DFT results

crystal  space group  system  functional  result
SrZnO2  Pnma  (102) surface, ending in O over ZnO, Zn and O  r2SCAN  height of occupied surface states above the valence-band maximum (VBM) 0.92 eV; energy separation of unfilled surface states below the conduction-band bottom 0.23 eV; azimuthally averaged tensile surface stress -0.4 N/m
Cs2ZnBr4  Pnma  (001) surface, ending in Cs over 2 Br  r²SCAN+rVV10  computed surface gap 4.35 eV